DFT results

InGaZnO4, recoiling O atom, layered, Ga/Zn-ordered structure, axes b < a < c, bonded to 2 Ga and 2 Zn, 182-atom cell at 0 K, kicked about 3° off [010], 33° from pointing at a bonded neighbour, on a line that passes 0.2 Å from the O atom 3.3 Å ahead, one trajectory after a recoil of 17.2 eV | r2SCAN molecular dynamics (remark: may be off, as a trajectory didn't conserve energy well; may depend on the k-points and the cell's size) | potential energy over the perfect crystal's (at 28.59 fs) 11.61 eV | potential energy over the perfect crystal's (at 41.48 fs) 11.07 eV | potential energy over the perfect crystal's (at 63.89 fs) 12.36 eV | potential energy over the perfect crystal's (at 93.38 fs) 12.52 eV | potential energy over the perfect crystal's (at 138.98 fs) 12.41 eV | potential energy over the perfect crystal's (at 209.51 fs) 11.23 eV
interstitial O in amorphous In-Ga-Zn oxide (In:Ga:Zn = 3:2:1), at a site where it rests at charge 0 as a peroxide ion, with O bonded to In at 2.11 Å, In at 2.34 Å, In at 2.56 Å, and O bonded to In at 2.17 Å, In at 2.26 Å, In at 2.31 Å, Fermi level at the conduction band minimum, against ½O2 | HISS (remark: a learned potential made the glass; not checked against measurements, and a related check on crystals missed; a single hole may be bound too weakly; one site in one model; includes a lasting rearrangement of the glass) | formation energy (charge -1) 0.08 eV